Computed values

formula	system	theory	remark	result
tetragonal (P42/nmc) ZrO2 with Al on 6.25% of the cation sites and compensating vacancies on 1.56% of the O sites	clamped to the polar phase's (111) plane at -3% biaxial strain, in its own lowest orientation, one quasi-random Zr30Al2O63 cell	LDA	the same calculation in r2SCAN+rVV10 missed its lab check; linear only in small fields	mean static dielectric constant at fixed strain 37.9; out-of-plane static permittivity at fixed strain, fourfold axis about 55° from the film normal 50.5; lowest principal static κ at fixed strain 20.5; ε_2^S (static, ε_1^S ≤ ε_2^S ≤ ε_3^S, principal values) 33.8; largest principal static dielectric constant at fixed strain 59.3
Ruddlesden-Popper phase Sr2TiO4 with 2 Pb substituted for Sr in a cell of 4 formula units	lowest arrangement found, stress-free, space group P-1, the ideal Ruddlesden-Popper cell's axes a ≤ b, single domain at 0 K and fixed strain	r2SCAN+rVV10 with PBEsol's Born charges and ε∞	this method missed its lab check	mean static relative permittivity 49.4; zero-frequency relative permittivity along a 79.3; b-axis static k value 43.7; static permittivity ε_c 25.1